quartz (SiO$_2$) in No. 154, nearest-neighbor Zr$_{Si}$–O$_{i}$ pair, net spin 2 μB at charge +2 and 1 μB at charge +1 by HISS (remark: it has rearranged away from the named sites; this method missed its lab check) -> charge-state transition level (+2/+1) referenced to the VBM 1.47 eV, charge-state transition level (+2/+1) under the CBM 7.50 eV